DFT results

Crystal; System; Theory; Remark; Result
bare TiN(100) surface; "surface Ti atom (bonded to 5 N, and to C of the adsorbate; level with the adsorbate-free surface's top heavy atom) beside intact adsorbed CF3, coverage 0.86 per nm²"; r2SCAN ΔSCF on r2SCAN+rVV10 geometries; its lab check passed, but had no case like this; "Ti 2p3/2 core-level shift with respect to the substrate line 0.20 eV; initial-state contribution to the substrate-referenced titanium 2p3/2 binding-energy shift 0.21 eV; core-hole screening contribution to the Ti 2p3/2 BE shift relative to the substrate signal -0.01 eV"
pristine anatase TiO₂(101); "surface Ti atom (bonded to 5 O and H; 0.8 Å below the adsorbate-free surface's top heavy atom) beside intact adsorbed SiHMe3, coverage 0.86 per nm²"; PBEsol ΔSCF on r2SCAN+rVV10 geometries; "its lab check passed, but had no case like this; less sure for a transition metal in a compound"; Ti 2p3/2 core-level shift with respect to the substrate line -0.12 eV
amorphous SiO2 with 4.1 OH per nm²; "Ti atom (in a molecule with no bond to the surface; bonded to 4 Br) of intact adsorbed TiBr4, coverage 0.69 per nm²"; HSE06 ΔSCF on r2SCAN+rVV10 geometries; "not checked against measurements; one small patch, and a learned potential made the glass; the surface is metastable, as it has a lower form; less sure for a transition metal in a compound"; Ti 2p3/2 core-level shift with respect to Ti bound to 4 Br atoms in gaseous TiBr₄ -0.61 eV